DFT results

| crystal | system | theory | remark | result |
|---|---|---|---|---|
| bare TaN(100) (cubic, distorted) | inhibitor layer of trimethoxy(propyl)silane (bound by Si(nPr)(OMe)3 → SiC6H15O3* + ½ H2), 1.54 nm² cell | optB88-vdW//r2SCAN+rVV10 | r2SCAN+rVV10 missed its lab check on layers' densities and losses; its electronic state is in doubt | reaction energy per additional molecule on increasing the coverage from 0 to 0.6 nm⁻² -2.70 eV |
| non-crystalline HfO₂ with 6.7 surface OH groups per square nanometer | inhibitor layer of (dimethylamino)dimethyl(octyl)silane (bound by SiMe2(nOct)(NMe2) + H* → SiC10H23* + C2H7N), 1.19 nm² cell | HSE06-D3(BJ)//r2SCAN+rVV10 | r2SCAN+rVV10 missed its lab check on layers' densities and losses; one patch of a glass that a learned potential made; sensitive to the site; this layer may not form | reaction energy per additional molecule on increasing the coverage from 0 to 0.8 nm⁻² -2.04 eV |
| methylated amorphous SiO2 (a model of SiOCH), with 2.8 Si-CH3 and 1.4 OH per nm² | inhibitor layer of phenylphosphonic acid (bound by PhPO3H2 + OH* → PC6H6O3* + H2O), 1.45 nm² cell | HSE06-D3(BJ)//r2SCAN+rVV10 | r2SCAN+rVV10 missed its lab check on layers' densities and losses; another form might fill its gaps; one patch of a glass that a learned potential made; the slab may have a lower form | reaction energy per additional molecule on increasing the coverage from 0 to 0.7 nm⁻² -0.62 eV |
| bare molybdenum(110) | inhibitor layer of (dimethylamino)dimethyl(3,3,3-trifluoropropyl)silane (bound by SiMe2(C2H4CF3)(NMe2) → SiC7H15NF3* + ½ H2), 1.54 nm² cell | rev-vdW-DF2//r2SCAN+rVV10 | r2SCAN+rVV10 missed its lab check on layers' densities and losses | reaction energy per additional molecule on increasing the coverage from 0 to 0.7 nm⁻² -1.51 eV |